Computed values

1. oxygen vacancy near the a-La2O3/a-SiO2 interface, z = 6.1 Å into amorphous La2O3, with z = 0 at interface 1: r2SCAN meta-GGA (remark: one site in one model; the glass itself may hold the carrier; a lower electronic state wasn't relaxed; includes a wider rearrangement of the stack; the same calculation in HSE06 missed its lab check) Fermi level above the amorphous La2O3 VBM at which charge states +1 and 0 have equal formation energy 3.21 eV, Fermi level above the amorphous La2O3 VBM at which charge states 0 and -1 have equal formation energy 3.20 eV